DFT results

cubic Sn1 Zr1 (No. 216); DFT-HSE06; magnetic moment per atom 0.00 Bohr magnetons per atom
rhombohedral O6 Pb2 Te1 Zn1 (No. 148); DFT-r2SCAN (remark: without LO-TO splitting); maximum zone-center phonon frequency (no LO-TO splitting) 711 1/cm